DFT results

Crystal  Space group  System  Method  Mean NN distance [Å]  Slab thickness d between the centres of the outermost atoms [Å]  Shortest interatomic distance d$_{min}$ [Å]
orthorhombic Nb1 W2  #65  (100)-oriented surface, film thickness 8.0 Å  DFT (r2SCAN)  2.618  6.409  2.472